[DFT-r2SCAN] MgCd₃S₄ [No. 215]: electronic dielectric permittivity ε_el (r2SCAN meta-GGA) = 4.94
[DFT-r2SCAN] Zn₅Te₄Se [No. 44]: electronic dielectric permittivity ε_el (r2SCAN meta-GGA) = 7.61
[DFT-r2SCAN] InGeO₃ [No. 162]: electronic dielectric permittivity ε_el (r2SCAN meta-GGA) = 3.83
[DFT-r2SCAN] Ge₂SeS [No. 11]: electronic dielectric permittivity ε_el (r2SCAN meta-GGA) = 12.07
[DFT-r2SCAN] Sc2TiO5 [Cmcm]: electronic dielectric permittivity ε_el (r2SCAN meta-GGA) = 4.44
[DFT-r2SCAN] BaGe7N10 [Pc]: electronic dielectric permittivity ε_el (r2SCAN meta-GGA) = 4.71
[DFT-r2SCAN] Lu₂O₂(O₂) [No. 12]: electronic dielectric permittivity ε_el (r2SCAN meta-GGA) = 3.97
[DFT-r2SCAN] InAl3Sb4 [P-43m]: electronic dielectric permittivity ε_el (r2SCAN meta-GGA) = 11.00
[DFT-r2SCAN] Al₂(CN₂)₃ [No. 167]: electronic dielectric permittivity ε_el (r2SCAN meta-GGA) = 3.57
[DFT-r2SCAN] Mg₄TeSe₃ [No. 160]: electronic dielectric permittivity ε_el (r2SCAN meta-GGA) = 4.48
[DFT-r2SCAN] β-Ba₂TiO₄: electronic dielectric permittivity ε_el (r2SCAN meta-GGA) = 3.68
[DFT-r2SCAN] SrCaMgBi2 [Cmc21]: electronic dielectric permittivity ε_el (r2SCAN meta-GGA) = 10.67
[DFT-r2SCAN] Mg(OH)F [Pnma]: electronic dielectric permittivity ε_el (r2SCAN meta-GGA) = 2.23
[DFT-r2SCAN] Na₂PdS₂ [No. 36]: electronic dielectric permittivity ε_el (r2SCAN meta-GGA) = 6.15
[DFT-r2SCAN] CuBe2GaSe4 [I-42m]: electronic dielectric permittivity ε_el (r2SCAN meta-GGA) = 6.96
[DFT-r2SCAN] KAlSb₄ [No. 62]: electronic dielectric permittivity ε_el (r2SCAN meta-GGA) = 11.21
[DFT-r2SCAN] Sc₂ZrO₅ [No. 63]: electronic dielectric permittivity ε_el (r2SCAN meta-GGA) = 3.97
[DFT-r2SCAN] BN [No. 42]: electronic dielectric permittivity ε_el (r2SCAN meta-GGA) = 3.85; vs experiment: BN (cubic, F-43m): electronic permittivity 4.5 (300 K)
[DFT-r2SCAN] zinc-blende BePo [F-43m]: electronic dielectric permittivity ε_el (r2SCAN meta-GGA) = 8.37
[DFT-r2SCAN] CuBe₂GaS₄ [No. 82]: electronic dielectric permittivity ε_el (r2SCAN meta-GGA) = 5.94
[DFT-r2SCAN] CuCdAlS₃ [No. 20]: electronic dielectric permittivity ε_el (r2SCAN meta-GGA) = 5.94
[DFT-r2SCAN] MgZn4O5 [Cmc21]: electronic dielectric permittivity ε_el (r2SCAN meta-GGA) = 3.89
[DFT-r2SCAN] CaMg₂F₆ [No. 12]: electronic dielectric permittivity ε_el (r2SCAN meta-GGA) = 1.93
[DFT-r2SCAN] Cu₂ZnSiSeS₃ [No. 8]: electronic dielectric permittivity ε_el (r2SCAN meta-GGA) = 7.12